{"formula": "Ga₅P₂As₃(100) slab", "sg": "#44", "case": "film 7.9 angstroms in thickness", "xc": "rSCAN", "E_vac − E_CBM [eV]": 4.04}
{"formula": "HfZrSi₂O₈", "sg": "#82", "xc": "PBE", "formation energy per atom [eV/atom]": -3.09}
{"formula": "TiTaSi4", "sg": "P21/m", "case": "neutral Ti vacancy, 24-atom cell, from the pure elements", "xc": "PBE+rVV10L", "remark": "doubtful: it includes the strain energy of another functional's geometry", "defect formation energy [eV]": 1.85}
{"formula": "Al₂AsSb(112̄0) slab", "sg": "#156", "case": "film 10.4 angstroms in thickness", "xc": "HSE06@PBE", "calculated band-gap energy [eV]": 1.57}
{"formula": "MgCd3HgTe5", "sg": "Imm2", "case": "(100) surface, 4.7 Å film", "xc": "PBE", "surface energy σ [J/m²]": 0.17}
{"formula": "NiCuAl(112̄0) slab", "sg": "#156", "case": "film 8.0 angstroms in thickness", "xc": "r2SCAN", "electronic density of states near the Fermi level (within about 0.2 eV) [states/eV per atom]": 0.580}
{"formula": "GaAs", "sg": "P-3m1", "xc": "PBE", "lattice parameter a [Å]": 3.776, "lattice parameter c [Å]": 6.420}
{"formula": "Li₄Br₃Cl", "sg": "#221", "case": "Te_Br, on 1 of 12 sublattice sites", "xc": "PBE", "net spin magnetic moment per cell [μB]": 0.997, "largest local magnetic moment (spin contribution) [μB]": 0.394}
{"formula": "AlB₃N₄", "case": "2D sheet", "xc": "PBEsol", "mean nearest-neighbor separation [Å]": 1.497, "vertical distance between the top and bottom atoms [Å]": 0.000, "lattice parameter a [Å]": 5.346, "B–neighbour distance averaged over the 3 closest atoms [Å]": 1.491, "Al–neighbour distance averaged over the 3 closest atoms [Å]": 1.710}
{"formula": "AgCuAl", "sg": "#44", "xc": "PET-MAD-S 1.6 (machine-learned potential)", "remark": "doubtful", "formation energy per atom [eV/atom]": -0.08}
{"formula": "Mo4Se7Te", "sg": "P3m1", "case": "neutral Se vacancy (site 3 of 7), 36-atom cell", "xc": "HSE06@PBE", "calculated largest eigenvalue gap in the neighborhood of the Fermi level [eV]": 0.677, "calculated HOMO-LUMO energy gap ΔEHL [eV]": 0.677}
{"formula": "Ni₃In₂S₂", "sg": "#166", "case": "Ga_In (6-fold site), on 1 of 8 sublattice sites", "xc": "r2SCAN", "electronic density of states near the Fermi level (within about 0.4 eV) [states/eV per atom]": 0.425}
{"formula": "MnCoAlSi", "sg": "#216", "xc": "PBEsol", "volume [A^3/atom]": 10.9}
{"formula": "Zr₃WO₈", "sg": "#1", "xc": "PBE", "remark": "doubtful: the cell and its end members may not have kept one structure", "energy of mixing ΔE_mix (reference states: ZrO₂ and WO₂, both in space group P21/c) [meV/atom]": 63.42}
{"formula": "Ga₁₃Ge₂", "sg": "#166", "case": "N_Ga (next to 2 Ge), on 1 of 26 sublattice sites", "xc": "r2SCAN", "remark": "doubtful", "ΔE_sub [eV]": 1.49}
{"formula": "C (carbon)", "sg": "#148", "case": "(101̄1) facet, 13.4-Å-thick slab passivated with hydrogen", "xc": "non-SCC DFTB+LJ (tight binding)", "calculated band-gap energy [eV]": 6.53, "measured": "bulk C (diamond, Fd-3m): band gap 5.4 eV (0 K)"}